Simulation summary

ordered Sc1.5In0.5TiZnN (Fmmm, No. 69); BEEF-vdW (remark: doubtful: the cell and its end members may not have kept one structure); energy of mixing from Sc2TiZnN and In2TiZnN in the P4/mmm structure -0.139 meV/atom